Computed values

sodium gallium iodide (Na4GaI5) in C2/m, #12, (110) slab, film 8.6 angstroms in thickness
functional: r2SCAN+SOC
electron affinity (EA): 2.1 eV

CeO (cerium monoxide) in Fm-3m, #225, (001) slab, film 12.3 angstroms in thickness
functional: r2SCAN
γ_surf: 1.2 J/m^2

L12 Ir3Ti, (111) slab, film 11.1 angstroms in thickness
functional: HSE06
theoretical bandgap energy: 0.0 eV

intermetallic Sc2PtPd in P4/mmm, #123, substitutional lutetium on the scandium site, site fraction 1/16
functional: r2SCAN+rVV10
N(E) within ~0.4 eV of E_F: 0.589 states/eV per atom